Task: estimate the phonons alone in r²SCAN, at 300 K result for Sc$_{2}$NCl$_{2}$ (P$\bar{3}$m1).
Answer: mean free path of electrons at 300 K in r2SCAN 5.9 nm

Task: estimate the PBEsol, Reuss's bound at 300 K result for TlCu$_{3}$Te$_{3}$ (Immm).
Answer: Reuss bulk modulus at 300 K by PBEsol 26.8 GPa

Task: estimate the r2SCAN result for TlF-I (P4/nmm).
Answer: computed band gap 3.30 eV

Q: What does r²SCAN+rVV10 give for Y4Ga2Te3 (P-3m1)?
A: The share of sunlight that a flat surface absorbs is 54 % and the plasmonic quality −ε1/ε2 at 800 nm is 0.07.

Task: estimate the LDA result for Nb$_{6}$PdHg (Pm$\bar{3}$).
Answer: volume 17.0 Å³/atom

Task: estimate the an optimally tuned hybrid (PBE-based) result for TlAgCdSe$_{2}$ (P3m1).
Answer: tuned share of exact exchange at short range 26.7 % and spread of the Wannier function that it's tuned on 4.69 Å²

Task: estimate the HSE06 result for KNa$_{5}$H$_{4}$F$_{2}$ (P$\bar{3}$m1).
Answer: computed least direct gap 5.36 eV

Q: What does r²SCAN, from the optical spectrum give for Lu$_{4}$Pt$_{3}$ (P4/mmm)?
A: The plasma energy of the free electrons is 4.71 eV.

Q: What does linear response in r²SCAN give for Zr$_{2}$TcIr (Fm$\bar{3}$m)?
A: The electron-phonon coupling λ in r2SCAN is 0.13.

Q: What does r²SCAN+rVV10 give for In3Sn4P3S4 (P1)?
A: The lowest optical vibration at Γ is 17 cm⁻¹ and the highest vibration at Γ, with the longitudinal shift is 345 cm⁻¹.

Q: What does r2SCAN give for Rb$_{2}$Mg$_{4}$P$_{3}$ (P$\bar{3}$m1)?
A: The computed band gap is 0.00 eV.

Task: estimate the r2SCAN result for NaMn$_{2}$SbSe (P4mm).
Answer: density-of-states mass of the electrons 1.08 mₑ, electron mass in the lightest direction 0.83 mₑ, electron mass in the heaviest direction 2.31 mₑ, electrons' distance to the next band at their edge 0.33 eV, density-of-states mass of the holes 2.15 mₑ and hole mass in the lightest direction 0.30 mₑ

Task: estimate the r²SCAN with independent particles and HSE06's gap, at 589 nm result for sodium cyanide phase III (gap: HSE06, wavelength: 589, thickness: 500).
Answer: refractive index at 589 nm 1.55 and birefringence at 589 nm 0.243
As measured, NaCN (Fm-3m) has a refractive index of 1.452 (at 589 nm, 298 K).

Task: estimate the r2SCAN result for Pd$_{6}$Sb$_{2}$As (P$\bar{6}$2m).
Answer: volume 17.0 Å³/atom

Q: What does PET-OMAD, anharmonic (SCPH), static frequency at 300 K (on a structure that the potential relaxed and DFT didn't) give for lead bromide chloride (F$\bar{4}$3m) (temperature: 300)?
A: The static frequency of the lowest optical mode at Γ at 300 K by SCPH in a learned potential is 58 cm⁻¹.

Q: What does PBEsol, from the optical spectrum give for TiWO$_{4}$ (C2/m) (wavelength: 633, thickness: 200)?
A: The plasma energy of the free electrons is 2.32 eV.